First-principles data

formula  space group  case  functional  remark  Q$_{int}$ (equilibrium, Ni-rich, from the most stable site) [eV]  Q$_{int}$ (equilibrium, Si-rich, from the most stable site) [eV]
NiSi2  Fm-3m  dissolved Cu, rich limits set by the pure elements or spontaneous vacancies, ignoring other compounds  PBEsol on r2SCAN geometries  not checked against measurements  4.34  3.66